First-principles data

HSE06-D3(BJ)//r2SCAN+rVV10 with a ωB97M-V cluster correction gives the reaction Cl* + H* → HCl(g) (recombinative desorption) at the two atoms of the upper terrace's last dimer (Si-Cl and Si-H) on otherwise H-covered Si(001)-2×1 with rebonded SB steps (4.73 nm² cell) (remark: r2SCAN+rVV10 missed its lab check on barriers; a bare dimer is flat rather than buckled in some state) an activation barrier of 2.83 eV and a reverse barrier (from the adsorbed products) of 0.00 eV.
B2GP-PLYP-D3(BJ)//ωB97X-D3(BJ) gives the gas-phase dissociative electron attachment e⁻ + Si(NH2)(NMe2) → Si(NMe2) + NH2⁻ (remark: not checked against measurements) a thermochemical threshold energy at 0 K of 3.50 eV.
r2SCAN+rVV10 predicts that antipolar orthorhombic (Pbca) Hf0.5Zr0.5O2 with Ca on 3.12% of the cation sites and compensating vacancies on 1.56% of the O sites (clamped to the polar phase's (111) plane at +1% biaxial strain, in its own lowest orientation, one quasi-random Zr16Hf15CaO63 cell) has an effective coordination number of Ca of 6.1, a mean bond length of Ca of 2.320 Å, an effective coordination number of Hf of 6.7, a mean bond length of Hf of 2.137 Å, an effective coordination number of Zr of 6.7 and a mean bond length of Zr of 2.155 Å.
GGA-PBEsol gives 4-atom Au cluster on the Ti(0001) surface (lowest-energy 3D or upright configuration) (remark: the program warned about an electronic state; the slab's magnetism may be an artefact) a shortest Au-Au distance within the cluster of 2.74 Å, a shortest distance to a surface Ti atom of 2.60 Å, a net Hirshfeld spin moment on the cluster of 0.0 μB and an adhesion energy against the free cluster frozen in this shape (positive if bound) of 11.44 eV.
CCSD(T) with measured sublimation enthalpies predicts that the reaction Ru(EtCp)2(g) + 4 HCHO(g) → Ru(s) + 7 C2H2(g) + 4 CO(g) + 6 H2(g) has a reaction enthalpy at 298 K of 15.59 eV.
r2SCAN-D4//ωB97X-D3(BJ) gives gaseous IrOBr4⁺ (singlet, rearranged, cation of: tetrabromooxoiridium) an electronic energy of the triplet relative to the singlet of 0.05 eV.
ωB97M-V/C-PCM//B3LYP-D4 predicts that the aqueous cleavage of the Si-Si bond of SiH(GeH3)2-SiH3 (a cluster model of SiGe) by F⁻ (3 further explicit waters, etchant at 1 mol/L, associative path) (remark: this method missed its lab check) has a Gibbs energy barrier at 25 °C (largest rise from the reactants or any minimum reached first) of 104.9 kJ/mol and a log10 of the Eyring rate per bond in s⁻¹ (25 °C, 1 mol/L of etchant) of -5.6.
r2SCAN with semicore states predicts that an In atom (bonded to 5 O at 2.05 to 2.21 Å) in amorphous In-Zn mixed oxide with a molar In-to-Zn ratio of 1:2 (pristine structure from quench run 1) (remark: such values missed their lab check, which had only other elements; a learned potential made the glass) has a quadrupole coupling C_Q of ¹¹⁵In of -211 MHz.
r2SCAN on r2SCAN+rVV10 geometries gives a Cl atom (in Cl3MoO; bonded to Mo, and to Mo of the surface; one of 2 alike) of reacted MoOCl4 (split into Cl3MoO (on Mo and O) and Cl (on Mo)) on Mo(110), with half a layer of O in threefold hollows (2×1) (coverage 0.89 per nm²) (remark: other products may be lower) a Bader charge of Cl (ground state) of -0.55 e, a Bader charge of Cl (with the core hole, counting its charge) of -0.02 e, an adsorbate's gain of Bader electrons with the core hole (which overstates the charge transfer) of 0.67 and a range of the initial-state Cl 2p3/2 shifts over the like atoms (highest less lowest) of 0.08 eV.
r²SCAN predicts that vacancy-compensated Sm-doped ZrO₂ (monoclinic, P21/c) with 18.8% Sm on cation sites and 4.69% vacancies on O sites (fully relaxed Zr₂₆Sm₆O₆₁ supercell, one special quasi-random structure) (remark: not checked against measurements) has a shortest edge of the pseudocubic cell of 5.245 Å, a middle edge of the pseudocubic cell of 5.263 Å and a longest edge of the pseudocubic cell of 5.384 Å.
LAK + Boltzmann transport with a constant mean free path predicts that LaPd2Al3 (P6/mmm) (r2SCAN structure) (remark: not checked against measurements) has a transverse orbital magnetoresistance Δρ/ρ (averaged over three axes, with field times mean free path at 100 T nm) of 3.5 %, a transverse orbital magnetoresistance Δρ/ρ (averaged over three axes, with field times mean free path at 1000 T nm) of 66 %, a longitudinal orbital magnetoresistance Δρ/ρ (averaged over three axes, with field times mean free path at 100 T nm) of 1.4 % and a longitudinal orbital magnetoresistance Δρ/ρ (averaged over three axes, with field times mean free path at 1000 T nm) of 19 %.
r²SCAN predicts that zinc blende Al0.67Sc0.33N with In on 4.17% of the cation sites (stress-free, one quasi-random Al30Sc16In2N48 cell) (remark: not checked against measurements) has an energy relative to the wurtzite phase of 98.8 meV per formula unit.
r²SCAN predicts that phosphorus-site aluminum in hexagonal MoP (P6̄m2) (element-rich limits at μi = μi(pure element) or where a vacancy formation energy reaches zero, other compounds neglected) (remark: not checked against measurements) has a solution energy (Mo-rich, Al from bulk Al) of 0.36 eV and a solution energy (P-rich, Al from bulk Al) of 1.77 eV.
r2SCAN-D4/SMD//B3LYP-D4 predicts that the aqueous cleavage of the Si-O bond of Si(CH=CH2)(OH)2-OSiH3 (a cluster model of a low-k film or a silane's monolayer) by OH⁻ (3 added explicit waters, c(etchant) = 1 mol/L, along the associative path) (remark: this method missed its lab check) has a Gibbs energy barrier at 25 °C (largest rise from the reactants or any minimum reached first) of 56.4 kJ/mol and a log10 of the Eyring rate per bond in s⁻¹ (25 °C, 1 mol/L of etchant) of 2.9.
ωB97X-D3(BJ) predicts that gaseous Hf(SiH3)Cl3⁻ (doublet, anion of: trichloro(silyl)hafnium) has a largest Cl-Hf-Si angle of 127 degrees.
HSE06 on r2SCAN geometries gives an O atom (bonded to 2 Ga and 2 Zn; 2.97 Å from the defect) at an O vacancy holding one H (charge +1; as H on metal; the missing O was bonded to 2 Ga and 1 Zn; nearest metals Ga at 1.8 Å, Zn at 2.3 Å, Ga at 2.3 Å, Zn at 3.1 Å and Ga at 3.1 Å) in amorphous In-Ga-Zn-O (In:Ga:Zn = 1:3:6) (remark: such values missed their lab check; a learned potential made the glass) a quadrupole coupling C_Q of ¹⁷O of -3.41 MHz.